Calculated properties

crystal & space group & system & functional & remark & result & expt. \\
\hline
Zr$_4$Ti$_3$N$_7$ & P$\bar{1}$ & - & r2SCAN meta-GGA & - & density of states within about 0.4 eV of the Fermi energy 0.377 states/eV per atom & - \\
Ca$_2$AgAu$_3$Ge$_2$S$_4$Se$_4$ & P2 & - & r2SCAN meta-GGA & doubtful: the cell and its end members may not have kept one structure & CaAu$_2$GeS$_2$Se$_2$–CaAg$_2$GeS$_2$Se$_2$ mixing energy (C2 endmembers as reference) 5.638 meV/atom & - \\
CaPd$_4$In$_2$Sn & R$\bar{3}$m & neutral In$_{Pd}$ center (14-fold site), pure-element reservoirs, 32-atom supercell & SevenNet-0 (machine-learned potential) & - & defect formation enthalpy ΔH$_f$ 1.11 eV & - \\
YGeBi (001) surface & Cmcm & film thickness 10.4 Å & HISS & - & density of states within about 0.2 eV of the Fermi energy 0.365 states/eV per atom & - \\
SrHfSb2 & R-3m & - & PET-OMat-S (machine-learned potential) & - & elastic stiffness coefficient c$_{44}$ 43.08 GPa; polycrystalline Poisson's ratio ν (Hill average) 0.283; speed of sound (longitudinal, polycrystalline) 3.538 km/s; polycrystalline shear wave velocity 1.948 km/s; Debye temperature derived from elastic moduli 207.4 K & - \\
ZrRuSi & Cc & neutral Ru$_{Si}$ center (next to 6 Ru and 3 Zr), pure-element reservoirs, 36-atom supercell & HSE06 hybrid DFT & doubtful: it includes the strain energy of another functional's geometry & defect formation enthalpy ΔH$_f$ 2.42 eV & - \\
Ag4Te3SeS2 & Cm & - & r2SCAN meta-GGA & - & density of states within about 0.4 eV of the Fermi energy 0.382 states/eV per atom; Ag$_2$Te$_2$S–Ag$_2$Se$_2$S mixing energy (C2/m endmembers as reference) -1.159 meV/atom & - \\
Nb$_2$RhS$_6$ & C2/m & - & HSE06+D3(BJ) & doubtful: it includes the strain energy of another functional's geometry & heat of formation -1.03 eV per atom & - \\
La$_2$MoO$_6$ & I4$_1$/acd & Cu$_{Mo}$ center, 1 out of 4 & r²SCAN+rVV10 & doubtful: it includes the strain energy of another functional's geometry & substitutional energy 11.54 eV & - \\
Nb3As2P & Imm2 & (010) surface, 15.2 Å film & MACE-MPA-0 (machine-learned potential) & - & E$_{surf}$ 2.26 J/m² & - \\
PdCu$_3$ & - & thin (100)-oriented layer, approximately 7 Å thick, with Li on the outermost Cu sites & r2SCAN meta-GGA & - & work function φ 3.55 eV & - \\
KBaHgSb (110) surface & F$\bar{4}$3m & film thickness 11.6 Å & r2SCAN meta-GGA & - & E$_{surf}$ 0.37 J/m² & - \\
FrAlPo2 & C2/c & (100) surface, 11.2 Å film & HSE06 hybrid DFT & - & ionization potential 4.60 eV & - \\
BaCaZnP$_2$ (100) surface & Cmc2$_1$ & film thickness 6.3 Å & optB88-vdW & - & computed band gap 0.64 eV & - \\
Cu$_2$ZnGeTe$_4$ & I$\bar{4}$ & Ag$_{Zn}$ center, 1 out of 5 & DFT (PBEsol) & - & computed energy gap between occupied and unoccupied states 0.000 eV & - \\
Mo2SSeTe2 & Cm & - & PET-MAD-S 1.6+D3(BJ) (machine-learned potential) & without LO-TO splitting & highest optical phonon frequency at Γ 367 cm-1 & - \\
rock-salt GaN & Fm-3m & Cd substituting for Ga, 1 in 27 & DFT (PBEsol) & - & computed width of the largest electronic gap close to E$_F$ 0.427 eV; computed energy gap between occupied and unoccupied states 0.000 eV & undoped GaN (wurtzite, P63mc): band gap = 3.4 eV (at Γ) \\
Ta3TiVC5 & R3m & neutral V vacancy, 40-atom cell, from the pure elements & DFT (PBEsol) & - & defect formation enthalpy ΔH$_f$ 4.93 eV & - \\
ZnAlAsS (11$\bar{2}$0) surface & R3m & film thickness 7.8 Å & r²SCAN+rVV10 & doubtful: it includes the strain energy of another functional's geometry & E$_{surf}$ 0.77 J/m² & - \\
Sc$_6$Al$_2$O & Fm$\bar{3}$m & N$_{O}$ center, 1 out of 4 & r2SCAN meta-GGA & - & lattice constant a 8.839 angstrom; average distance from the impurity site to the 6 nearest atoms 2.174 angstrom; volume change per atom 0.343 % & - \\
SrRuSi$_2$ & - & thin (010)-oriented layer, ~8 Å thick, indexed on the ordered crystal's axes, outermost Ru replaced by Co & r2SCAN meta-GGA & - & computed band gap 0.00 eV & - \\
Nb$_5$IrRh$_4$ (101) surface & P4/mmm & film thickness 11.2 Å & r2SCAN meta-GGA & - & E$_{surf}$ 2.63 J/m² & - \\
NbS$_2$Br$_2$ & C2/m & nanosheet, number of layers: 2 & MVS & - & electron affinity 4.09 eV & - \\
PtNi$_4$ (110) surface & I4/m & film thickness 8.0 Å & DFT-LDA & - & density of states within about 0.2 eV of the Fermi energy 1.829 states/eV per atom; spin polarization around the Fermi energy -63.45 %; largest single-site spin moment (m$_{max}$) 0.720 μ_B & - \\